Q: What does HSE06 hybrid DFT give for an O atom (bonded to 3 Hf at 2.04 to 2.26 Å; 4.1 Å from the defect's centre; 4.2 Å into the amorphous HfO2 from the interface) at an O vacancy (charge +2; 0.5 Å into the amorphous HfO2 from the interface) in a stack of amorphous HfO2 on amorphous Al2O3 (remark: one small model of the interface; includes a wider rearrangement of the stack; atoms move off their sites)?
A: The ground-state intrinsic atomic orbital charge q_IAO of O is -0.78 e.

Task: estimate the r2SCAN meta-GGA result for cubic BaZrO3 [Pm-3m, cubic] (cubic perovskite, uniaxial tension along [100], lateral stresses relaxed) (remark: past the first instability in r2SCAN).
Answer: deformation energy ΔE at 5% strain in tension 27.5 meV atom⁻¹, deformation energy ΔE at 7.5% strain in tension 56.8 meV atom⁻¹, deformation energy ΔE at 10% strain in tension 92.9 meV atom⁻¹, deformation energy ΔE at 12.5% strain in tension 133.8 meV atom⁻¹, deformation energy ΔE at 15% strain in tension 178.1 meV atom⁻¹ and deformation energy ΔE at 17.5% strain in tension 224.3 meV atom⁻¹

Q: What does HSE06 hybrid DFT give for C on O's site next to Zr on Si's site in α-quartz SiO2 [P3221] (in its lowest form at each charge) (remark: depends on the cell's size; energies and stresses disagree on it; not checked against measurements)?
A: The relaxation volume (charge state +2, electron reservoir at the VBM) is 3.5 Å^3 and the relaxation volume for q = +2, EF at the CBM is 37.1 Å^3.

Task: estimate the LAK on r2SCAN geometries result for an O atom (bonded to 2 Ga and 1 Zn; 2.76 Å from the defect) at an O vacancy holding one H (charge +1; as H on metal; the missing O was bonded to 2 Ga and 1 Zn; nearest metals Ga at 1.8 Å, Ga at 2.7 Å, Zn at 3.0 Å, Zn at 3.5 Å and Ga at 3.6 Å) in amorphous Ga-Zn-O with Ga:Zn = 1:1 (remark: such values missed their lab check; a learned potential made the glass).
Answer: ¹⁷O quadrupole coupling constant (C_Q) 4.63 MHz

Task: estimate the HSE06-D3(BJ)//r2SCAN+rVV10 result for the reaction O-H* + AlMe3 → O-AlMe2* + CH4 (first ligand exchange) on hydroxylated bixbyite Y2O3(111) surface with a bridging OH density of 3.1 nm⁻² (1.94 nm² slab cell) (remark: not checked against measurements).
Answer: E_ads of the unreacted molecule (negative = bound) -2.93 eV, reaction energy with both reactants and products at infinite separation -2.08 eV, reaction energy at the most stable site found, from separated reactants to separated products -2.90 eV, E_rxn with the gaseous product still adsorbed, relative to the separated reactants -2.30 eV and product desorption energy 0.22 eV

Q: What does PBE0-D3(BJ) on r2SCAN+rVV10 geometries give for the reaction Mg-O + NH3 → Mg-NH2 + H-O of one molecule with one Mg-O bond in amorphous CaMgSi2O6 (at one 2.1 Å bond picked for a low transition state, with the attacked Mg bonded to 5 O, and the leaving O to 1 Si, 2 Mg and 1 Ca at angles of 94°, 96° and 163° to the bond) (remark: not checked against measurements; a learned potential made the glass; other bonds change too; the search is unsure in glasses with a metal)?
A: The reactant complex energy with respect to the isolated molecule and the empty glass is -0.53 eV.

Q: What does r2SCAN meta-GGA give for hexagonal BN [P63mc, hexagonal] (hexagonal wurtzite, shear plane (0001), shear direction [1-100], cell otherwise free to deform) (remark: past the first instability in r2SCAN)?
A: The normal strain εn across the shear plane at γ = 28% is 1.9 %, the normal strain εn across the shear plane at γ = 31.5% is 2.4 % and the normal strain εn across the shear plane at γ = 32.4% is 2.6 %.

Task: estimate the CCSD(T)//ωB97X-D3(BJ) result for dissociative ionization of gaseous PH2(NiPr2) into PH(NiPr2) + H⁺ + 2 e⁻ by electron impact (remark: not checked against measurements).
Answer: thermochemical threshold Eth(0 K) 16.67 eV

Task: estimate the r2SCAN meta-GGA result for an O atom (bonded to 1 Ga and 2 Zn; 3.12 Å from the defect) (the lower in coupling of 2 such) at interstitial H (charge -1; as H on metal; nearest metals Zn at 1.7 Å, Zn at 1.7 Å, Zn at 3.1 Å, Zn at 3.1 Å and Zn at 3.3 Å) in amorphous In-Ga-Zn oxide (In:Ga:Zn = 1:3:6) (remark: such values missed their lab check; a learned potential made the glass; usually not the lowest form at this charge).
Answer: ¹⁷O quadrupole coupling constant (C_Q) 3.76 MHz and EFG asymmetry parameter η 0.60

Q: What does PBEsol on r2SCAN+rVV10 geometries give for B_Ga at the 180° domain wall parallel to (11-20) in hexagonal wurtzite GaN (armchair polarity inversion boundary, 0 charge state, one defect for every 114 Å² of boundary) (remark: not checked against measurements)?
A: The defect–wall interaction energy, with attraction counted as positive is 0.244 eV and the absolute value of the defect energy difference between the two domains is 0.000 eV.

Q: What does DD-RSH-CAM give for substitutional Ru on the Mg site in cubic ordered Mg0.25Zn0.75Se [P-43m, cubic] (ordered alloy)?
A: The minimum Ru–Se interatomic distance in charge state -1 is 2.55 Å and the Δr(Ru) from the lattice site, q = -1 is 0.01 Å.

Q: What does harmonic transition-state theory on RPBE//rev-vdW-DF2 give for the reaction CH2C* → CH2* + C* on Al/Cu-terminated η2-CuAl(001) (axes b < c < a)?
A: The log10(kf/s⁻¹) at 200 °C is -9.2, the log10(kf/s⁻¹) at 300 °C is -5.4, the log10(kf/s⁻¹) at 400 °C is -2.7 and the log10(k_rev/s⁻¹) at 300 °C, per site at unit coverages is -2.0.